an optimally tuned hybrid with spin-orbit coupling predicts that tetragonal BiOI (#129) has a theoretical band gap of 2.3 eV. Experimentally, it has a band gap of 1.7 eV (matlockite, indirect, approximate value). DD-RSH-CAM gives LiH (Fm-3m) a theoretical band gap of 5.1 eV. HSE06 gives ReNbLa2N6 (#7) a theoretical band gap of 1.6 eV. HSE06 predicts that RbCuHfTe3 (P21/m) has a theoretical band gap of 0.6 eV.